Simulation summary

sphalerite-type CdTe, K interstitial defect by HSE06 (remark: a lower state may be missing; this method missed its lab check) => most positive stable charge 1 e, lower end of the stable charge-state range 0.00 e
orthorhombic perovskite O₃PbZr in Pbam, Gd at the Pb position, 4h Wyckoff site, 8 O neighbours, mean distance 2.73 Å by r2SCAN with HSE06 band edges (remark: the carriers may be the host's own; this method missed its lab check) => most positive stable charge 1 e
α-As₂Te₃, Mn at the As position, 4i lattice site, nearest-neighbour shell of 6 Te atoms, mean separation 2.88 Å by DD-RSH-CAM (remark: a further charge may be stable; this method missed its lab check) => most positive stable charge 0.00 e, lower end of the stable charge-state range -1 e
Ta adsorbed on free-standing single-layer 2H-WS₂ by HSE06 => stable charge state, max. 1 e, lowest accessible stable charge state q -1 e
tetragonal O₃PbTi, Mo at the Pb position by HSE06 (remark: a further charge may be stable) => most positive stable charge 4 e
Nb substitutional at the Se site of freestanding single-layer 2H-MoSe₂ by dielectric-dependent range-separated hybrid r2SCAN => stable charge state, max. 1 e, lowest accessible stable charge state q -1 e
ordered Ga₀.₁₂₅Al₀.₈₇₅N in Cm, Ca at the Ga position, ordered alloy by HSE06 (remark: a lower state may be missing; a further charge may be stable; not checked against measurements) => most positive stable charge 1 e, lower end of the stable charge-state range -1 e
ordered AlSb₀.₅As₀.₅ in P-4m2, Cl at the As position, ordered alloy by r2SCAN+rVV10 with HSE06 band edges => most positive stable charge 2 e, lower end of the stable charge-state range 0.00 e
rhombohedral YOF in R-3m, Ag on Y's site by HSE06 (remark: the carriers may be the host's own; a charge may not be stable; a further charge may be stable) => most positive stable charge 2 e
rhombohedral AlLaO₃ in R-3c, Cu interstitial defect by r2SCAN with HSE06 band edges (remark: a further charge may be stable; a lower state may be missing) => most positive stable charge 3 e, lower end of the stable charge-state range 0.00 e
As₂Se₃ in C2/m, Al interstitial defect by DD-RSH-CAM (remark: a charge may not be stable; a lower state may be missing; this method missed its lab check) => most positive stable charge 3 e
cubic La₂O₃, N interstitial defect by HSE06 (remark: a lower state may be missing; a further charge may be stable; this method missed its lab check) => most positive stable charge 3 e, lower end of the stable charge-state range -3 e
paratellurite (O₂Te), Y at the Te position by r2SCAN with HSE06 band edges (remark: a further charge may be stable; this method missed its lab check) => most positive stable charge 2 e, lower end of the stable charge-state range -1 e
ordered Ga₀.₅Al₀.₅Sb in P-4m2, Ta at the Al position, ordered alloy by HSE06 => most positive stable charge 1 e, lower end of the stable charge-state range 0.00 e
Al₇BN₈ in Cm, Ir at the Al position, ordered alloy, Wyckoff position 4b, coordinated by 4 N at an average distance of 1.90 Å by DD-RSH-CAM (remark: a charge may not be stable) => most positive stable charge 4 e
rhombohedral Bi2Se3 in R-3m, H on Se's site, on the 6c site with 3 Bi neighbours at a mean 2.85 Å by DD-RSH-CAM (remark: this method missed its lab check) => most positive stable charge 1 e, lower end of the stable charge-state range 0.00 e
ordered Ga₀.₂₅Al₀.₇₅P in P-43m, Mn interstitial defect, ordered alloy by r2SCAN with HSE06 band edges (remark: a lower state may be missing) => most positive stable charge 2 e, lower end of the stable charge-state range 0.00 e
luzonite Ga₀.₇₅Al₀.₂₅As in P-43m, Mo at the Ga position, ordered alloy by r2SCAN with HSE06 band edges (remark: a further charge may be stable) => most positive stable charge 1 e, lower end of the stable charge-state range -1 e
ordered GeSe₀.₂₅S₀.₇₅ in P-1, I at the S position, atomically ordered alloy, substitution at the 2i Wyckoff site, 3 neighbouring Ge atoms, average site–Ge distance 2.43 Å by DD-RSH-CAM (remark: a further charge may be stable; this method missed its lab check) => most positive stable charge 1 e, lower end of the stable charge-state range 0.00 e
ordered Mg₀.₅Zn₀.₅Se in P-4m2, Pt at the Mg position, ordered alloy by DD-RSH-CAM (remark: a charge may not be stable) => most positive stable charge 2 e
rutile GeO₂, Ag interstitial defect by r2SCAN with HSE06 band edges (remark: a further charge may be stable; a lower state may be missing) => most positive stable charge 3 e, lower end of the stable charge-state range 0.00 e
Al₃N₄Y in Cm, vanadium at the Al position, ordered-alloy cell, site 2a, N coordination number 4, mean interatomic distance to these N atoms 1.95 Å by HSE06 (remark: this method missed its lab check) => most positive stable charge 2 e, lower end of the stable charge-state range -1 e
ordered Hf₀.₅Zr₀.₅O₂ in P2₁, K at the Zr position, ordered alloy by r2SCAN with HSE06 band edges (remark: a further charge may be stable) => most positive stable charge 1 e, lower end of the stable charge-state range -3 e
tetragonal BaTiO3 in P4mm, Au on Ba's site by r2SCAN with HSE06 band edges (remark: the perfect host is probably unstable at 0 K; a further charge may be stable; this method missed its lab check) => most positive stable charge 1 e, lower end of the stable charge-state range -1 e
BiSbTe₃ in P2/m, W at the Sb position, ordered alloy by HSE06 (remark: a charge may not be stable; a further charge may be stable; this method missed its lab check) => most positive stable charge 1 e, lower end of the stable charge-state range 0.00 e
zircon-type O₄SiZr, Ti interstitial defect by r2SCAN with HSE06 band edges (remark: a lower state may be missing) => most positive stable charge 4 e
ordered AlSb₀.₇₅As₀.₂₅ in P-43m, Cl at the As position, ordered alloy by DD-RSH-CAM => most positive stable charge 2 e, lower end of the stable charge-state range 0.00 e
CuAu-ordered Ga₀.₅Al₀.₅As in P-4m2, Pd at the Ga position, ordered alloy by HSE06 => most positive stable charge 1 e, lower end of the stable charge-state range -2 e
HfSiO4 in I41/amd, Ce on Hf's site by r2SCAN with HSE06 band edges (remark: not checked against measurements) => most positive stable charge 0.00 e, lower end of the stable charge-state range -1 e
ordered In₀.₅Al₀.₅P in P-4m2, Ge at the P position by HSE06 (remark: not checked against measurements) => most positive stable charge 1 e, lower end of the stable charge-state range -1 e
zincblende BP, Pd at the B position by r2SCAN with HSE06 band edges (remark: a charge may not be stable) => most positive stable charge 2 e
ordered Mg₀.₇₅Cd₀.₂₅Te in P-43m, Co at the Cd position, ordered alloy by r2SCAN+rVV10 with HSE06 band edges (remark: a charge may not be stable; this method missed its lab check) => most positive stable charge 1 e